TiCrB4 (space group P6/mmm) | DFT (PBEsol) | mean atomic volume: 7.8 Å^3/atom